In experiments on GeO2 (P42/mnm), the bulk modulus is 259 GPa (tetragonal).
Task: estimate the r²SCANh result for argutite (GeO2).
Answer: B_0 265 GPa

Q: What does revPBE+D3 give for BaCu2GeS4 [No. 152]?
A: The ΔE_f is -0.8 eV/atom.